27R-SiC (space group R3m)
functional: Boltzmann equation in r2SCAN
fraction of the phonon thermal conductivity carried by interband tunneling at 300 K (r2SCAN BTE): 0.38 %
lattice thermal conductivity anisotropy κ_max/κ_min at 300 K (r2SCAN): 1.32
lattice thermal conductivity along the least conductive direction at 300 K (r2SCAN): 302.85 W/(m K)
r2SCAN average phonon linewidth-to-frequency ratio at 300 K: 0.1 %
average lattice thermal conductivity at 300 K from the Boltzmann transport equation with r2SCAN: 366.86 W/(m K)
expt.: SiC (hexagonal (4H/6H)): thermal conductivity 500 W/(m K)

B4 MgSe
functional: Boltzmann equation in r2SCAN+rVV10
fraction of the phonon thermal conductivity carried by interband tunneling at 300 K (r2SCAN BTE): 0.17 %
max/min LTC anisotropy at 300 K (DFT-r2SCAN + BTE): 1.18
minimum principal component of κ_ph(300 K) from the BTE at the r²SCAN level: 21.93 W/(m K)
⟨Γ/ω⟩ (phonon BTE, r2SCAN, 300 K): 0.70 %
average lattice thermal conductivity at 300 K from the Boltzmann transport equation with r2SCAN: 23.25 W/(m K)

Mg₄Te₃Se (space group P4̄m2)
functional: Boltzmann equation in r2SCAN
fraction of the phonon thermal conductivity carried by interband tunneling at 300 K (r2SCAN BTE): 0.53 %
max/min LTC anisotropy at 300 K (DFT-r2SCAN + BTE): 1.24
minimum principal component of κ_ph(300 K) from the BTE at the r²SCAN level: 10.08 W/(m K)
⟨Γ/ω⟩ (phonon BTE, r2SCAN, 300 K): 0.73 %
average lattice thermal conductivity at 300 K (r2SCAN): 11.7 W/(m K)

Y₂WO₆ (space group P2/c)
functional: Boltzmann equation in r2SCAN
fraction of the phonon thermal conductivity carried by interband tunneling at 300 K (r2SCAN BTE): 11.27 %
max/min LTC anisotropy at 300 K (DFT-r2SCAN + BTE): 1.39
minimum principal component of κ_ph(300 K) from the BTE at the r²SCAN level: 4.10 W/(m K)
⟨Γ/ω⟩ (phonon BTE, r2SCAN, 300 K): 1.93 %
average lattice thermal conductivity at 300 K (r2SCAN): 4.73 W/(m K)